First-principles data

DFT-PBEsol predicts that Rh2YB2C in I4/mmm has a density of states within about 0.2 eV of the Fermi energy of 0.340 states/eV per atom.

BEEF-vdW predicts that ZnAuSr2 in P21/m (+1.5% biaxial (001) strain at constant perpendicular cell length) has a density of states within about 0.2 eV of the Fermi energy of 0.692 states/eV per atom.

DFT-r2SCAN gives A15 AuNb3 (+3% biaxial (111) strain at constant perpendicular cell length) a density of states within about 0.2 eV of the Fermi energy of 1.492 states/eV per atom and a half-trace of the in-plane stress tensor (compression negative) of 10.82 GPa.

DFT-PBEsol gives RePt6Zn in P4/mmm a density of states within about 0.2 eV of the Fermi energy of 0.768 states/eV per atom.

DFT-r2SCAN predicts that Rh3MnHf4 in P4/mmm (+1.6% [110] uniaxial strain) has a density of states within about 0.2 eV of the Fermi energy of 0.550 states/eV per atom, a strain energy Es of 2.430 meV per atom and a longitudinal stress in uniaxial tension (+) or compression (−) of 2.855 GPa.

rMS-RPBEl predicts that Ag3CeAs2 in P-3m1 has a density of states within about 0.2 eV of the Fermi energy of 0.379 states/eV per atom, a spin polarisation in the vicinity of the Fermi level of 94.57 % and a largest single-site spin moment (m_max) of 0.920 μ_B.

DFT-r2SCAN gives W2HfN in P4/nmm a density of states within about 0.2 eV of the Fermi energy of 0.442 states/eV per atom, a G_Hill of 141.7 GPa, a Young's modulus (Voigt–Reuss–Hill average) of 365.3 GPa, an elastic constant C11 of 478.7 GPa, an elastic constant C12 of 185.6 GPa and an elastic constant C13 of 191.8 GPa.

DFT (LDA) predicts that RuKO3 in R-3 (+1.5% biaxial strain parallel to (0001)) (remark: doubtful: the average over energy may be far from the value at the Fermi level itself, and can even change the other way) has a density of states within about 0.2 eV of the Fermi energy of 0.498 states/eV per atom.